Computed values

Crystal; Space group; System; Theory; Remark; Result
NbIr2; P6/mmm; -; DFT-r2SCAN; -; cell volume per atom 15.5 Å³/atom
C20H16Br2; P-1; -; DFT (LDA); -; calculated lowest direct bandgap 3.304 eV
Ag5Se2Cl; C2/m; (001) biaxial strain, ε = +1.6%; DFT-PBEsol; doubtful: it relaxed to a cell whose proportions differ from the given one's by over 8%; cell volume per atom 20.3 Å³/atom
Sn4Se3Te; -; sheet, +2.25% biaxial strain in its plane; DFT (LDA); -; average electron effective mass 0.19 mₑ